compound; symmetry; system; method; result
monoclinic InBN2; Cm; uniaxial strain ε = +1% along [010]; DFT-PBEsol; "E_strained − E_unstrained 1.602 meV per atom; longitudinal stress in uniaxial tension (+) or compression (−) 4.752 GPa"
rhombohedral graphite (carbon); -; (0001)-plane biaxial strain: +1.5%, cell clamped out of plane; GFN1-xTB (tight binding); "E_strained − E_unstrained 17.26 meV per atom; half-trace of the in-plane stress tensor (compression negative) 20.76 GPa"
ψ-Au3In2; -; (0001) in-plane biaxial strain of +1.2%; PET-MAD-S 1.6 (machine-learned potential); "E_strained − E_unstrained 2.237 meV per atom; half-trace of the in-plane stress tensor (compression negative) 1.421 GPa"
trigonal Cd2OS; P3m1; (0001)-plane biaxial strain: +3.6%, cell clamped out of plane; rev-vdW-DF2; "E_strained − E_unstrained 22.64 meV per atom; half-trace of the in-plane stress tensor (compression negative) 4.404 GPa"